* Ga5AlN6 (Cmmm), +2% biaxial strain in the (001) plane: PBEsol volume 9.4 Å³ per atom
* orthorhombic AuMoTi₂ (Ama2): PET-OMAD-S (machine-learned potential) volume 15.7 Å³ per atom
* tetragonal Au₃Pd (I4/mmm): EAM (force field) volume 16.4 Å³ per atom
* InGaAsSb (P4mm): LDA volume 24.7 Å³ per atom
* trigonal PdPtTe₄ (P3̄m1): r²SCAN volume 25.5 Å³ per atom
* orthorhombic BeCdSeTe (Pmm2): r²SCAN+D3(BJ)-ATM volume 25.1 Å³ per atom
* monoclinic AgLa₂Rh₂ (P2/m), -1.2% biaxial strain in the (001) plane: HSE12s volume 23.5 Å³ per atom
* rhombohedral BaHP (R3m): PBEsol volume 23.6 Å³ per atom